* Bi6O8S (R-3): DFT (r2SCAN) pressure derivative of the highest mode frequency -12.3 cm-1/GPa, mode Grüneisen parameter γ(ω_max) -0.35, min. Grüneisen γ (modes ≥ 50 cm-1) -6.0, B0 18 GPa
* Li2SiF6 (P321): DFT (r2SCAN) pressure derivative of the highest mode frequency 5.3 cm-1/GPa, mode Grüneisen parameter γ(ω_max) 0.35, min. Grüneisen γ (modes ≥ 50 cm-1) 0.13, B0 53 GPa
* antiperovskite SrPt3P: DFT (r2SCAN) (remark: In frozen waves, with the same functional and other k-points, the mode nearest to the one at 10 cm⁻¹ lies at 11i, so that frequency is doubtful) pressure derivative of the highest mode frequency 5.0 cm-1/GPa, mode Grüneisen parameter γ(ω_max) 1.62, min. Grüneisen γ (modes ≥ 50 cm-1) -0.5, B0 140 GPa
* InAlP2 (No. 115): DFT (r2SCAN) pressure derivative of the highest mode frequency 8.4 cm-1/GPa, mode Grüneisen parameter γ(ω_max) 1.61, min. Grüneisen γ (modes ≥ 50 cm-1) -1.2, B0 79 GPa
* SrB2S4 (R-3): DFT (r2SCAN) pressure derivative of the highest mode frequency 6.8 cm-1/GPa, mode Grüneisen parameter γ(ω_max) 0.17, min. Grüneisen γ (modes ≥ 50 cm-1) -0.25, B0 24 GPa
* Pr2Zn6Ge3 (No. 189): DFT (r2SCAN) pressure derivative of the highest mode frequency 4.1 cm-1/GPa, mode Grüneisen parameter γ(ω_max) 1.41, min. Grüneisen γ (modes ≥ 50 cm-1) 1.4, B0 85 GPa
* Cu3PO4 (P-3m1): DFT (r2SCAN) pressure derivative of the highest mode frequency 0.5 cm-1/GPa, mode Grüneisen parameter γ(ω_max) 0.03, min. Grüneisen γ (modes ≥ 50 cm-1) -2.6, B0 56 GPa
* lithium tetraborate (Li2B4O7) (No. 110): DFT (r2SCAN) pressure derivative of the highest mode frequency 8.5 cm-1/GPa, mode Grüneisen parameter γ(ω_max) 0.21, min. Grüneisen γ (modes ≥ 50 cm-1) -3.21, B0 38 GPa
* Y2Ru2Al (No. 71): DFT (r2SCAN) pressure derivative of the highest mode frequency 6.6 cm-1/GPa, mode Grüneisen parameter γ(ω_max) 2.28, min. Grüneisen γ (modes ≥ 50 cm-1) -0.6, B0 110 GPa
* YNi4Si (No. 65): DFT (r2SCAN) pressure derivative of the highest mode frequency 3.4 cm-1/GPa, mode Grüneisen parameter γ(ω_max) 1.48, min. Grüneisen γ (modes ≥ 50 cm-1) 1.02, B0 167 GPa
* bismuth orthoborate (BiBO3) (No. 14): DFT (r2SCAN) pressure derivative of the highest mode frequency 6.2 cm-1/GPa, mode Grüneisen parameter γ(ω_max) 0.30, B0 61 GPa
* Ta2Co (No. 140): DFT (r2SCAN) pressure derivative of the highest mode frequency 2.6 cm-1/GPa, mode Grüneisen parameter γ(ω_max) 1.91, min. Grüneisen γ (modes ≥ 50 cm-1) 1.0, B0 236 GPa